Calculated properties

The (001) facet of IrLaGe₂ (Cmcm) (8.7 Å thick film) was studied in HISS, where its work function equals 4.18 eV.
The (101̄0) facet of Rh₃Mn₂Sb (P3̄m1) (3.8 Å thick film) was studied in DFT-PBEsol, where its surface energy equals 2.01 J/m².
W₃TaS₂Se₆ (P6̄m2) was studied in HSE06+D3(BJ), where its density of states within about 0.4 eV of the Fermi level equals 0.143 states/eV per atom.
Within HSE06+D3(BJ), InHgTeI (P3m1) is found to have a shear modulus (Hill average) of 12.97 GPa, a Young's modulus (Hill average) of 33.13 GPa, an elastic constant C11 of 49.79 GPa, an elastic constant C12 of 14.39 GPa, an elastic constant C13 of 15.41 GPa and an elastic constant C33 of 35.15 GPa.
Within rVV10, ordered NbTe₀.₅Se₀.₅S (Pm) is found to have an energy of formation of -0.86 eV per atom.
Within DFT-PBEsol, a neutral tungsten vacancy defect in WMnN₂ (P6₃/mmc) (supercell size: 32 atoms) is found to have a mean outward shift of the defect site's first shell of neighbours of 0.058 Å and a largest shift of a host atom of 0.278 Å.
Rh₇FeMn₄Si₄ (P4̄3m) was studied in DFT-PBEsol, where its density equals 9.106 g/cm³, its mean distance to the nearest neighbour equals 2.512 Å, its lattice constant a equals 5.868 Å, its mean distance from Fe to its 8 nearest neighbours equals 2.484 Å and its mean distance from Rh to its 8 nearest neighbours equals 2.550 Å.
A chlorine-for-oxygen substitution (site 3 of 3) in BaI₂O₆ (C2/c) (substituted fraction x = 1/24) was studied in r²SCAN+D4, where its calculated widest gap near the Fermi level equals 1.440 eV and its calculated gap between filled and empty levels equals 0.681 eV.
Within DFT-r2SCAN, a neutral Se-on-S antisite in a sheet of ZnPSeS2 (30-atom cell) is found to have an ionization potential of 6.00 eV.
Within SCAN, a nanosheet of ordered Hf₀.₅Zr₀.₅S₃ (remark: doubtful) is found to have an electron affinity of 4.85 eV.
Within DFT-PBEsol, Y6PtZn5 (Cmmm) is found to have an energy of formation of -0.51 eV per atom.
Within r²SCAN+rVV10, Ge substituting for Ga (site 2 of 2) in La3Ga5SnO14 (P321) (1 in 10) is found to have a calculated widest gap near the Fermi level of 3.905 eV and a calculated gap between filled and empty levels of 0.000 eV. Experimentally, undoped La3Ga5SnO14 (langasite family, P321) has a band gap of 4.6 eV.
The (110) facet of ZnCoRhTi (F4̄3m) (6.2 Å thick film) was studied in DFT-HSE06 (remark: doubtful: it includes the strain energy of another functional's geometry), where its surface energy equals 2.44 J/m².
Within r²SCAN+D3(BJ), BiSbSeTe₂ (Cm) is found to have a lattice constant a of 7.377 Å, a lattice constant b of 4.256 Å and a lattice constant c of 20.36 Å.
The (110) facet of ordered Zr₀.₇₅Ti₀.₂₅Rh (P4/mmm) (6.6 Å thick film) was studied in DFT-PBEsol, where its density of states within about 0.2 eV of the Fermi level equals 0.768 states/eV per atom.
Ni substituting for V in YVO4 (I41/amd) (1 in 8) was studied in DFT-r2SCAN, where its substitution energy equals 9.54 eV.